formula, symmetry, system, theory, work function [eV]
MnMgGe, No. 129, "(101) face, Mg termination above Mn", r²SCAN, 3.21
PdCr3N, No. 115, "(101) face, half a layer of Cr termination above CrPdN", r²SCAN, 3.57
AlYSi2, No. 164, "(10-12) face, Al termination above YSi2", r²SCAN, 3.67
In6Sc5Y, No. 71, "(011) face, In termination above Y", r²SCAN, 3.43
V3Te, No. 223, "(110) face, half a layer of Te termination above V", r²SCAN, 4.00
Sn3Rh4Sr2Sb, No. 115, "(100) face, SrRh2SnSb termination above SrRh2Sn2", r²SCAN, 3.82
FeTa3S6, P6322, "(0001) surface, ending in half a plane of Fe over 3 S", r²SCAN, 4.20
HgIn4Te3, Pmn21, "(100) surface, ending in HgIn2Te over In", r2SCAN+rVV10, 4.37
Pd2EuP2, No. 139, "(101) face, Eu termination above Pd", r²SCAN, 1.85
TaSi, No. 71, "(011) face, Si termination above Ta", r²SCAN, 4.62
L21 GaVRu2, -, "(100) face, 2 Ru termination above VGa", r²SCAN, 4.07
kagome Fe3Sn2, R-3m, "(10-11) surface, ending in Sn over Fe", r²SCAN, 4.58
RuBa3O6, No. 12, "(110) face, half a layer of O termination above Ba", r²SCAN, 3.48
Zr4GeN2, No. 63, "(130) face, Ge termination above Zr", r²SCAN, 3.52
Sc4SiS2, No. 63, "(100) face, Sc4SiS2 termination above Sc4SiS2", r²SCAN, 3.37
GaCo6Mn5, No. 65, "(001) face, 3 Co termination above 3 Mn", r²SCAN, 4.00
Ru4Zr3Sb, No. 166, "(10-11) face, half a layer of Sb termination above Ru", r²SCAN, 3.91
CoB, No. 62, "(001) face, CoB termination above CoB", r²SCAN, 5.19
CaCu5-type Co5La, No. 191, "(10-10) face, LaCo termination above Co", r²SCAN, 2.65
BiNi2Y5, No. 140, "(001) face, half a layer of Bi termination above 2 Y", r²SCAN, 3.76
Bi3Ba6O2, No. 139, "(001) face, Ba termination above Bi", r2SCAN+rVV10, 3.30
Cr6C2N, P-31m, "(10-11) surface, ending in Cr over Cr and C", r²SCAN, 3.72
InNi2Zr2, No. 127, "(201) face, Ni termination above Zr", r²SCAN, 3.91
In2CoSc3, No. 123, "(001) face, Sc termination above Co", r²SCAN, 3.35
Pd2Ba3Sb4, No. 12, "(100) face, Ba termination above Sb", r2SCAN+rVV10, 2.39
Nb9WO25, C2, "(100) surface, ending in O over Nb, O (out of NbO), half a plane of O, Nb (out of NbO), O, O and O", r2SCAN+U, 3.70
SnGaCa, No. 194, "(10-10) face, 0.5 Ca (out of 2 Ca) termination above Ga (out of GaSn), Sn (out of GaSn), 1.5 Ca (out of 2 Ca) and GaSn", r²SCAN, 3.36
Nb5BaO8, No. 83, "(110) face, O (out of NbO2) termination above NbO (out of NbO2), NbO2 and BaNb", r²SCAN, 4.19
IrSbS, No. 29, "(001) face, Sb termination above Ir", r²SCAN, 4.94
FeHo3B7, No. 63, "(001) face, B termination above B and HoFeB", r²SCAN, 4.21
NiZr3O, No. 63, "(010) face, half a layer of O termination above Zr", r²SCAN, 3.53
Al2EuGe2, No. 164, "(10-10) face, AlGe termination above AlGe", r²SCAN, 5.05